WPdNi2Ge2 (P4mm), +2.25% shear strain between [110] and [001]; DFT-LDA; density of states within about 0.2 eV of the Fermi level 0.765 states/eV per atom
In4Bi (No. 164), +2.4% [0001]/[11-20] shear strain; PBEsol+D3(BJ); density of states within about 0.2 eV of the Fermi level 0.417 states/eV per atom; energy relative to the unstrained cell 0.470 meV/atom; shear stress 0.236 GPa